Computed values

HfO2 (P21/c, no. 14), (001) surface plane, baddeleyite structure, axes a < b < c, β = 100°, 15.6 Å slab, relaxed in the 1×1 cell, cut between atomic planes 0.21 Å apart, with O outermost on both sides, for the O atom 0.37 Å below the outermost atom / r²SCAN / outward displacement from the ideal bulk position 0.22 angstrom / magnitude of the lateral shift from the unrelaxed bulk position 0.16 angstrom / Bader charge -1.30 e / shortest O-Hf interatomic distance 1.999 angstrom
gas-phase reaction WF6 + SiH3NHSiH3 → W(N(SiH3)2)F5 + HF, second reactant: a molecular model of an imide bridge; surface modeled: silicon nitride / transition-state theory with Eckart tunneling on PW6B95-D3(BJ)//ωB97X-D3(BJ) (remark: not checked against measurements) / log10 of the high-pressure-limit rate constant (cm³ molecule⁻¹ s⁻¹) at 100 °C -30.4 / log10 of the high-pressure-limit rate constant (cm³ molecule⁻¹ s⁻¹) at 200 °C -27.2 / log10 of the high-pressure-limit rate constant (cm³ molecule⁻¹ s⁻¹) at 300 °C -25.1 / log10 of the high-pressure-limit rate constant (cm³ molecule⁻¹ s⁻¹) at 400 °C -23.6